First-principles data

1. clean GaAs(110) surface, reaction Ga(CH3)3(g) → Ga(CH3)2* + CH3* (dissociative adsorption; Ga(CH3)2 goes to the P atom and CH3 to the Ga atom) at two bonded surface atoms (bare Ga and bare P), 1.35 nm² cell: r2SCAN+rVV10 Ga-P bond length of the newly formed bond in the product 2.34 angstrom, C-Ga bond length of the newly formed bond in the product 1.97 angstrom